Sn3Sb2O8F2 (P21/c); HSE06+D3; E_form: -1.75 eV per atom
YSbSi2As8Te6 (P3); r2SCAN+rVV10; E_form: -0.27 eV per atom
LiBiO2(OH)2 (C2/m); r2SCAN+D4; E_form: -1.25 eV per atom
monoclinic Li4CaW3O12 (#13); r2SCAN; E_form: -2.53 eV per atom
cubic AlTi3N4 (#221); r2SCAN; E_form: -1.70 eV per atom
trigonal Zr12Ta5C16O2 (#164); r2SCAN; E_form: -1.14 eV per atom
triclinic Ni5OF8 (#2); r2SCAN+U; E_form: -2.10 eV per atom
L12 MgAl3; r2SCAN; E_form: 0.01 eV per atom
SrTe2O7 (Imma); r2SCAN; E_form: -1.52 eV per atom
monoclinic HfTa2O3(PO4)2F2 (#7); r2SCAN+rVV10; E_form: -3.08 eV per atom
tetragonal LiMg14InS16 (#139); HSE06; E_form: -1.51 eV per atom
ErMgAu (P-62m); r2SCAN; E_form: -0.74 eV per atom
triclinic La2Sm2CdZnPdPtO12 (#2); HSEsol; E_form: -2.29 eV per atom
tetragonal MnAlSi (#129); r2SCAN; E_form: -0.28 eV per atom
CsNdZnTe3 (Cmcm); r2SCAN; E_form: -1.33 eV per atom
monoclinic AlTiTe3Cl (#6); r2SCAN+D4; E_form: -0.94 eV per atom
rhombohedral BeB12N2 (#166); r2SCAN+rVV10; E_form: -0.50 eV per atom
monoclinic LiAlSi2N4 (#7); r2SCAN+rVV10; E_form: -1.45 eV per atom
K2ZnZrSe4 (C2/m); r2SCAN+rVV10; E_form: -1.38 eV per atom
orthorhombic TlCaReO5 (#63); r2SCAN; E_form: -2.09 eV per atom
orthorhombic MgCdZn2Te2Se2 (#18); r2SCAN; E_form: -0.80 eV per atom
trigonal Ti16Ni48C (#156), spin-paired calculation; r2SCAN; E_form: -0.43 eV per atom
monoclinic Pt3InSn5 (#12); r2SCAN; E_form: -0.46 eV per atom
orthorhombic RbPSeS2 (#71); r2SCAN+rVV10; E_form: -0.76 eV per atom